DFT results

Formula  Space group  Case  Method  Remark  Result
amorphous Ga-Zn oxide (Ga:Zn = 2:1)  -  Ga atom (with a share of the trapped electrons; neighbours O at 1.89, 1.95, 2.00 and 2.02 Å; nearest metal Ga at 2.57 Å; 1.74 Å from the defect) at an O vacancy (charge 0; the missing O was bonded to 3 Ga; nearest metals Ga at 1.6 Å, Ga at 1.7 Å, Ga at 2.4 Å, Ga at 2.8 Å and Zn at 3.1 Å)  LAK ΔSCF on r2SCAN geometries  not checked against measurements; a learned potential made the glass; includes a lasting rearrangement of the glass  gallium 2p core-level binding energy minus its mean value in the film without defects -1.17 eV
beta-Ga2O3  No. 12  interstitial C, charge 0, on the O site with 3 Ga at 1.84 to 1.94 Å, atom: Ga with 1 C at 1.97 Å and 5 O at 1.97 to 2.23 Å, 2.0 Å from the defect  PBEsol ΔSCF on r2SCAN geometries  such values missed their lab check, which had only other elements  Ga 2p core-level shift relative to the same site in the perfect crystal -0.46 eV; Ga 2p BE shift referenced to the mean over Ga sites in the pristine host -0.53 eV